Simulation summary

uncovered (0001) face of cobalt, surface Co atom (bonded to 9 Co, and to Hf of the adsorbate; 0.2 Å below the adsorbate-free surface's top heavy atom) beside intact adsorbed HfCl4, coverage 1.19 per nm² by r²SCAN ΔSCF on r²SCAN+rVV10 geometries (remark: its lab check passed, but had no case like this; about the mean of a spin-split line) -> binding energy offset of the cobalt 2p3/2 photoemission peak from the substrate's own peak 0.09 eV, initial-state term of ΔEB(Co 2p3/2) relative to the substrate line -0.12 eV, Co 2p3/2 final-state shift vs. the substrate line 0.21 eV
CoSi₂(111) without adsorbates, its outer trilayer consisting of one Co plane between two Si planes, surface Co atom (bonded to 7 Si, and to C of the adsorbate; 0.3 Å below the adsorbate-free surface's top heavy atom) beside intact adsorbed CO, coverage 0.91 per nm² by RPBE ΔSCF on r²SCAN+rVV10 geometries (remark: its lab check passed, but had no case like this) -> binding energy offset of the cobalt 2p3/2 photoemission peak from the substrate's own peak 0.46 eV